Calculated properties

DFT-r2SCAN run on Si3Ge (P-4m2) with Ga on 0.521% of the Si sites (1.9×10²⁰ cm⁻³), ordered alloy, periodic array of neutral dopants, site beside 2 Si and 2 Ge, at the undoped r2SCAN lattice, site symmetry mm2 (remark: the same calculation in HSE06 missed its lab check; another form is close in energy, and other methods may prefer it) finished: rigid-band optical mass change on switching on spin-orbit coupling (undoped host at the same hole concentration) = 13 %
DD-PBE0 on HSE06 geometries run on diamond-cubic Ge, arsenic–vacancy pair, at the measured lattice, charge 0, spin 1/2, about Cs symmetry, nucleus: Ge with 4 Ge at 2.44 to 2.47 Å, 4.19 Å from the atom with the most spin, mean of 2 alike (remark: probably depends on the cell's size; sensitive to the k-mesh; rough, as it's sensitive to the k-mesh; the isotropic part lacks core polarization) finished: isotropic component of the germanium-73 hyperfine tensor = -5.70 MHz, ⁷³Ge dipolar hyperfine constant T (A∥ = a_iso + 2T) = -2.17 MHz
RPBE//r2SCAN+rVV10 run on β-ZrF4(-111) surface, ligand transfer F* + SOCl2 → Cl* + SOFCl, which hands Cl to a top Zr atom (originally bonded to 6 F), surface area of 1.80 nm² per cell (remark: r2SCAN+rVV10 missed its lab check on barriers; includes a rearrangement after desorption; the barrier may be largely the molecule's release from another site) finished: effective activation energy Ea,eff (largest uphill climb from any state to a later one, desorption included) = 1.57 eV
DFT-r2SCAN run on manganese at the Σ13 (431)[-111] symmetric tilt boundary of body-centered cubic Mo, Mo substitutional site, 2.3 Å off the boundary plane, 1 solute/1.01 nm² (remark: this method missed its lab check) finished: energy change on moving the solute from a substitutional site in bulk Mo to the segregation site = -0.06 eV
DD-r2SCAN run on cubic CaF2 (Fm-3m), oxygen replacing fluorine, total spin moment of 1 μB in the 0 charge state and 0 μB in the -1 charge state finished: offset ΔQ of the potential energy curve minima for charge states 0 and -1 = 3.01 amu^½ Å, maximum displacement of any atom between the q = 0 and q = -1 geometries = 0.21 angstrom
r2SCAN+rVV10 run on wurtzite-structured Zn0.67Mg0.33O(0001) thin film with nitrogen-terminated MoN(0001) top and bottom electrodes shorted together, film of 8 cation planes, ordered alloy, rarer cation arranged in zigzag chains, MoN in the NiAs structure strained in-plane to the film, abrupt interfaces and a single domain, plane 1 at the interface P points away from (remark: not checked against measurements; an electrode reconstructed) finished: out-of-plane polar cation–anion displacement in cation layer 7 = 0.60 angstrom, out-of-plane polar cation–anion displacement in cation layer 8 = 0.66 angstrom
DD-PBE0 on HSE06 geometries run on cubic Y2O3 (Ia-3), zirconium replacing yttrium, charge 0, spin 1/2, on the Y site with 6 O at a mean 2.28 Å, about C3 symmetry, nucleus: Zr with 6 O at 2.17 to 2.25 Å, part of the defect and with the most spin finished: Voronoi spin population of the atom = 0.475 electrons
PBEsol on r2SCAN+rVV10 geometries run on short-circuited Mo(110)/HfO2(001)/Mo(110) capacitor with a polar Pca2_1 film, 8 cation planes thick, bcc Mo strained to fit the film, abrupt single-domain model, polarization counted from cubic fluorite, with 1/2 O added for each outermost cation at its top interface, polarized away from the top interface (remark: not checked against measurements; includes any change in the interface's reconstruction) finished: relative formation energy ΔEf (stoichiometric interface as zero, O2 reservoir at 0 K, uncorrected) = -4.03 eV per O added
DFT-r2SCAN run on dangling bond on a germanium atom with two Ge and one O nearest neighbors, in the vicinity of the HfO2/Ge(001) interface, 0.4 Å into the Ge from interface 2, the lower (001) face of Ge against HfO2, total charge 0, reaction: among the atoms of Ge-H + HF, a step that breaks Ge-H, O-Hf, Hf-O, O-H and Hf-F and forms Ge-F, Hf-O and H-H (remark: one path at one site in one model; a more direct path may be much lower; an end point may not be fully relaxed; may include a change elsewhere in the stack; more than one step, with one saddle converged; the path dips below its start; not checked against measurements) finished: forward barrier height = 1.32 eV
DFT-HSE06 run on beta-Ga2O3 (C2/m), pair made of an oxygen vacancy and calcium replacing gallium, charge +3, spin 1, on the Ga site with 4 O at a mean 1.84 Å and the O site with 3 Ga at a mean 1.91 Å, about C1 symmetry, nucleus: Ga with 4 O at 1.83 to 1.85 Å, 3.32 Å from the atom with the most spin (remark: the isotropic part lacks core polarization) finished: ⁶⁹Ga A-tensor eigenvalue of least magnitude = -14.3 MHz, gallium-69 hyperfine parameter along the principal axis of second-strongest coupling = -15.4 MHz, ⁶⁹Ga A-tensor eigenvalue of largest magnitude = -15.5 MHz
rev-vdW-DF2 run on pristine Ru(10-10), ordered monolayer of the thiol C4H10S (R-SH → RS* + ½ H2, R = butyl) (remark: not checked against measurements; a small difference, which magnifies errors) finished: energy change per molecule added on taking the packing density from 3.49 to 4.36 per nm² (negative if energy is released) = -2.8 eV
RPBE//rev-vdW-DF2 run on the reaction Rh(hfac)(CO)2* → Rh(CO)2* + hfac* on Rh(211) precovered with 5.6 Al per nm², 1.78 nm² cell, hfac: hexafluoroacetylacetonate (remark: it may split as it lands; DFT didn't follow the whole path) finished: forward activation barrier from the adsorbed reactant = 2.16 eV
r2SCAN+rVV10 run on Si-doped layered hexagonal ZnO with charge-compensating cation vacancies (Si on 2.08%, vacancies on 2.08% of cation sites), layers held flat, fully relaxed, single Zn46SiO48 SQS (remark: not checked against measurements) finished: energy relative to the wurtzite phase = 99.3 meV per formula unit
RPBE on rescaled r2SCAN geometries run on cubic Ir (Fm-3m), brittle cleavage along a (111) sheet of Au solutes occupying Ir lattice sites, Au coverage 3.91 atoms nm⁻² or 1 per 4 primitive 1×1 cells, no net cell charge, cleavage through a 2.22 Å interlayer gap (remark: not checked against measurements) finished: W_sep(with Au) − W_sep(pure) per Au atom for rigid cleavage = -1.10 eV, maximum traction under rigid separation (estimated at the r2SCAN peak-traction opening) = 31.2 GPa, relative change in peak traction compared with the pure crystal, estimated at the r2SCAN peak opening = -16.3 %
r2SCAN molecular dynamics run on fluorinated α-Al2O3(0001), with 15.3 bridging F per nm², then modified (O replaced by 2 F: 0.7 per nm²), recoil ejection of AlF from the surface, kick along the outward surface normal applied to AlF as a unit, bridging ligands included, 2 Al-O, 3 Al-F and 1 F-Al surface bonds, Al 3.50 Å beneath the topmost atom, 1.37 nm² supercell, T = 0 K (remark: not checked against measurements; may be off, as the trajectory didn't conserve energy well) finished: residual outward E_trans of escaped Al2F6 (est., E_recoil = 13.75 eV) = 0.06 eV
DFT-r2SCAN run on amorphous ternary oxide containing gallium and zinc in a mole ratio of 2 to 1, 10 O atoms (those within 4 Å of the defect) at an O vacancy (charge +2; the missing O was bonded to 2 Ga and 1 Zn; nearest metals Zn at 1.9 Å, Ga at 2.5 Å, Ga at 2.8 Å, Ga at 2.8 Å and Ga at 3.2 Å) (remark: not checked against measurements; a learned potential made the glass; without the cell's charged background, about 0.2 eV higher per unit of positive charge) finished: average initial-state O 1s BE shift vs. the same atoms in the defect-free cell = 0.19 eV